DFT results

Within LAK on r2SCAN geometries, an O atom (bonded to 2 Ga and 1 Zn at 1.83 to 1.95 Å) in a-In–Ga–Zn–O with cation ratio In:Ga:Zn = 1:1:4 (melt-quench model no. 5, without defects) (remark: such values missed their lab check; a learned potential made the glass; the sign means little, as η is near 1) is found to have a C_Q(¹⁷O) of -3.55 MHz.
A Zn atom (bonded to 4 O; 3.59 Å from the defect) at an O vacancy (charge +2; the missing O was bonded to 1 In, 1 Ga and 1 Zn; nearest metals Ga at 2.2 Å, In at 2.5 Å, Zn at 2.6 Å, In at 3.1 Å and Ga at 3.5 Å) in amorphous In-Ga-Zn oxide (In:Ga:Zn = 3:2:1) was studied in r2SCAN (remark: not checked against measurements; a learned potential made the glass; without the cell's charged background, about 0.2 eV higher per unit of positive charge; with the core hole its sign may differ), where its initial-state chemical shift of the Zn 1s binding energy from its mean in the defect-free film equals 0.36 eV and its ΔE<sub>B</sub>(Zn 1s, initial state) with respect to the same site in the defect-free cell equals 0.07 eV.
The etch step (*O)3SiF + COF2(g) → (*O)2SiF2 + *OCOF (COF2 breaking the Si-O back bond) on SiO<sub>2</sub> (amorphous, F coverage 4.1 nm⁻²) (at the silicon atom that originally has one 1.56 Å Si-F bond and 1.61, 1.62 and 1.64 Å Si-O bonds, losing the 1.64 Å bond, 1.45 nm² per cell) was studied in HSE06-D3(BJ)//r2SCAN+rVV10 (remark: r2SCAN+rVV10 missed its lab check on barriers; one patch of a glass that a learned potential made; one site of one small amorphous model; the surface is metastable, as it has a lower form), where its activation energy from the adsorbed state equals 1.98 eV, its transition-state energy relative to the separated reactants equals 1.69 eV, its reverse barrier height equals 3.31 eV and its overall activation barrier ΔE‡ (largest uphill difference between any state and a subsequent one) equals 1.98 eV.
Within HSE06 on r2SCAN geometries, substitutional Ge on the In site at the P-core 90° Shockley partial in indium phosphide (F-43m) (Burgers vector 1/6⟨112⟩, line along ⟨110⟩, glide plane (111), core structure: glide set, with the double-period reconstruction, one defect per 16.7 Å of line) (remark: the same calculation in r2SCAN missed its lab check in Si; includes the potential of a charged line, which depends on the cell) is found to have a binding energy to the dislocation (positive = attractive) at a Fermi level 0.55 eV above the VBM of 0.18 eV and a binding energy to the dislocation (positive = attractive) at a Fermi level 1.35 eV above the VBM of 0.70 eV.
O on As's site next to Si on Ga's site in zinc-blende GaAs (F-43m) (charge +1, spin 1/2, about C1 symmetry, nucleus: As with 4 Ga at 2.44 to 2.45 Å, 2.45 Å from the atom with the most spin) was studied in PBEsol on HSE06 geometries (remark: this charge is never the stable one), where its ⁷⁵As NQCC equals 25.6 MHz and its site spin magnetisation (Voronoi-cell integration) equals 0.059 electrons.
Within PBEsol on r2SCAN+rVV10 geometries, an M-phase (P21/c) ZrO<sub>2</sub> (010) film with 6 layers of metal ions and vacuum on both sides (with 1 × (2 N in place of 3 O) per side per cell, in-plane cell area 27 Å²) (remark: not checked against measurements) is found to have a surface energy γ (mean of both faces, relative to the crystal and free NH3 and H2O at 0 K) of 4.43 J/m^2, a formation energy relative to bulk monoclinic P21/c and gas-phase NH<sub>3</sub> and H<sub>2</sub>O at 0 K of 1235.8 meV per cation and an energy of the substituted film plus released H<sub>2</sub>O minus that of the bare film plus consumed NH<sub>3</sub>, per 3 O replaced by 2 N of 5.188 eV.
An O atom (bonded to 4 In; 3.71 Å from the defect) at an O vacancy (charge 0; the missing O was bonded to 3 In and 1 Ga; nearest metals In at 1.5 Å, In at 2.4 Å, Ga at 2.5 Å, In at 2.6 Å and In at 2.8 Å) in amorphous oxide of In and Ga in the atomic ratio 3:1 was studied in r2SCAN (remark: not checked against measurements; a learned potential made the glass; it may ionize in a larger cell; includes a lasting rearrangement of the glass; with the core hole its sign may differ), where its initial-state chemical shift of the O 1s binding energy from its mean in the defect-free film equals 0.03 eV and its ΔE<sub>B</sub>(O 1s, initial state) with respect to the same site in the defect-free cell equals -0.09 eV.
Within r2SCAN, the Cr<sub>Ti</sub> defect in rutile (titanium dioxide) (spin magnetic moments of 1 and 2 μB in charge states +1 and 0, respectively) (remark: depends on the cell's size) is found to have a generalised configuration coordinate offset ΔQ between the +1 and 0 charge states of 2.86 amu^½ Å and a maximum atomic displacement between charge states +1 and 0 of 0.14 Å.